DFT results

DFT (PBE) predicts that the (100) surface of Sr2HfSnO6 [I4/m] (5.7 Å film) (remark: doubtful: it includes the strain energy of another functional's geometry) has a specific surface energy of 1.02 J/m².
MS2 predicts that a neutral P antisite on the In site in ordered In₀.₂₅Ga₀.₅Al₀.₂₅P [Amm2] (32-atom supercell, elemental reference states) (remark: doubtful: it includes the strain energy of another functional's geometry) has a ΔE_f of 2.63 eV.